Calculated properties

Calculations on a sheet of MgCl2 in Pmma (3 layers) with TPSS yield an electron affinity of 2.87 eV.
With LDA, we obtain for the (010) facet of scotlandite (lead sulfite) (5.4-Å-thick slab) an ionization energy of 6.14 eV.
Calculations on an ultrathin sheet of AsP in C2, #5 (thickness 1 layer) with PBE+D3(BJ) yield an energy of formation of 0.20 eV/atom.
With PBEsol, we obtain for La2LuYO6 in Pm (remark: doubtful) a hole mass (harmonic mean over directions) of 5.187 m_e.
With MACE-MPA-0 (machine-learned potential), we obtain for Si substituting for As (site 1 of 2) in Cu6As2P3Br3 in R3 (1 in 4) a substitution energy of 0.19 eV.
Calculations on the (10-10) facet of α-sodium disulfide in P-62m, #189 (17.7-Å-thick slab) with PET-OMAD-S+D3(BJ) (machine-learned potential) yield a surface energy of 0.74 J/m2.
Calculations on Al2NiRu in P4/mmm, #123 with PBEsol yield a volume of 12.5 Å³/atom.
Calculations on Ti2Cl3IBr2 in Pm with PBE+D3(BJ) yield an energy of formation of -1.53 eV/atom.
In the lab, SnS2 (P-3m1) shows an ionisation energy of 6.44 eV (single crystal, 300 K, slight surface contamination, possible band bending, XPS). Calculations on an ultrathin sheet of 4H-tin disulfide (3 monolayers) with rSCAN yield an ionization energy of 7.03 eV.
With PBE, we obtain for Si6Ge5C in P1, #1 (remark: doubtful: it includes the strain energy of another functional's geometry) an energy of formation of 0.15 eV/atom.
With PBEsol, we obtain for the (010) facet of Hg2CdTe3 in Imm2, #44 (13.8-Å-thick slab) a surface energy of 0.19 J/m2.
Calculations on N_{Al}^{0} (site 2 of 2) in Al2GaN3 in Cmc21, #36 (cell size N_atoms = 24) with PBE+D3(BJ) yield a net spin moment of the cell of 0.000 μB and a largest spin moment on one atom of 0.000 μB.
With PBE, we obtain for a (100) surface slab of CdSrGeTe4 (~13 Å thick, indexed on the ordered crystal's axes) an electron affinity of 4.78 eV.
Calculations on Co2NiRuSi8 in P4/mmm with GFN1-xTB (tight binding) (remark: doubtful: it relaxed to a cell whose proportions differ from the given one's by over 8%) yield a shear modulus (Hill average) of 27.27 GPa, a Young's modulus (Hill average) of 76.51 GPa, a highest zone-centre vibration of the computed cell of 409.1 cm⁻¹, an energy of mixing from Ni3RuSi8 and Co3RuSi8 in the Pm-3m structure of -14.43 meV/atom, a Poisson's ratio (Hill average) of 0.403 and a longitudinal speed of sound in a polycrystal of 5.961 km/s.
Calculations on the (010) surface of Ga5P2As2Sb in Cm (8.0 Å film) with PBEsol yield a calculated band gap of 0.90 eV.
Calculations on Ta3Ge4Si2 in C222, #21 with SCAN (remark: doubtful: it includes the strain energy of another functional's geometry) yield an energy of formation of -0.28 eV/atom.